Calculated properties

MgTi2W in P4/mmm | r2SCAN | interband ε2 (3 eV) 18 | interband ε2 (5 eV) 11
Cu₃Mg(OH)₆Cl₂ in #166 | r2SCAN | electron effective mass 42.00 electron masses